{"formula": "reaction IrH(PF3)4(g) + SiHCl3(g) + 1/2 H2(g) → IrSi(s) + 4 PF3(g) + 3 HCl(g)", "xc": "RPBE//rev-vdW-DF2", "remark": "this method missed its lab check, putting depositions too far uphill", "electronic reaction energy [eV]": 2.53, "reaction free energy with each gas at 1 bar (200 °C) [eV]": -1.03, "reaction free energy with each gas at 1 bar (300 °C) [eV]": -1.71, "reaction free energy with each gas at 1 bar (400 °C) [eV]": -2.38}